DFT results

Task: estimate the dielectric-dependent range-separated hybrid r2SCAN result for a double Cl substitution at adjacent upper and lower S sites of an isolated 2H-WS$_{2}$ monolayer.
Answer: highest thermodynamically stable charge state 2 e and lowest stable charge state -1 e

Q: What does r2SCAN with HSE06 band edges give for Ca replacing Al (Ca$_\text{Al}$) in YAG (YAG) (space group No. 230) (lattice site of multiplicity 16 and Wyckoff letter a, bonded to 6 O, bond lengths averaging 1.92 Å) (remark: this method missed its lab check)?
A: The maximum stable charge state, q$_{max}$ is 1 e and the minimum stable charge state is -1 e.

Q: What does r2SCAN+rVV10 with HSE06 band edges give for C replacing Sb (C$_\text{Sb}$) in BiSbTe$_{3}$ (space group No. 10) (alloy with ordered site occupancies) (remark: this method missed its lab check)?
A: The maximum stable charge state, q$_{max}$ is 1 e and the minimum stable charge state is -1 e.

Q: What does DD-RSH-CAM give for Sb replacing Se (Sb$_\text{Se}$) in rocksalt lead selenide (space group No. 225) (remark: this method missed its lab check)?
A: The maximum stable charge state, q$_{max}$ is 0.00 e and the minimum stable charge state is -1 e.

Task: estimate the DD-RSH-CAM result for H at an interstitial site (H$_\text{i}$) in Bi$_{3}$SbTe$_{6}$ (space group No. 166) (alloy with ordered site occupancies) (remark: a lower state may be missing; this method missed its lab check).
Answer: maximum stable charge state, q$_{max}$ 1 e and minimum stable charge state -1 e

Q: What does HSE06 hybrid DFT give for interstitial Cu in rutile GeO2 (space group P42/mnm) (remark: a lower state may be missing; this method missed its lab check)?
A: The maximum stable charge state, q$_{max}$ is 2 e and the minimum stable charge state is 0.00 e.

Q: What does HSE06 hybrid DFT give for Li replacing Pb (Li$_\text{Pb}$) in tetragonal lead titanate (remark: not checked against measurements)?
A: The maximum stable charge state, q$_{max}$ is 0.00 e and the minimum stable charge state is -1 e.

Q: What does HSE06 hybrid DFT give for O replacing S (O$_\text{S}$) in ordered GeSe$_{0.25}$S$_{0.75}$ (space group No. 2) (atomically ordered alloy, substitution at the 2i Wyckoff site, 3 neighbouring Ge atoms, average site–Ge distance 2.43 Å) (remark: a charge may not be stable; a further charge may be stable)?
A: The maximum stable charge state, q$_{max}$ is 0.00 e and the minimum stable charge state is -2 e.

Q: What does HSE06 hybrid DFT give for Rh on Be's site in wurtzite BeO (space group P63mc) (remark: a charge may not be stable; the carriers may be the host's own)?
A: The maximum stable charge state, q$_{max}$ is 3 e.

Q: What does HSE06 hybrid DFT give for Cd replacing Sb (Cd$_\text{Sb}$) in orthorhombic antimony selenide (Wyckoff position 4c, coordinated by 6 Se at an average distance of 2.95 Å) (remark: not checked against measurements)?
A: The maximum stable charge state, q$_{max}$ is 1 e and the minimum stable charge state is -1 e.

Q: What does DD-RSH-CAM give for Ta replacing In (Ta$_\text{In}$) in ordered In$_{0.25}$Al$_{0.75}$P (space group No. 215) (alloy with ordered site occupancies)?
A: The maximum stable charge state, q$_{max}$ is 2 e.

Q: What does HSE06 hybrid DFT give for Zr replacing Ga (Zr$_\text{Ga}$) in ordered Ga$_{0.75}$Al$_{0.25}$P (space group No. 215) (alloy with ordered site occupancies) (remark: this method missed its lab check)?
A: The maximum stable charge state, q$_{max}$ is 1 e.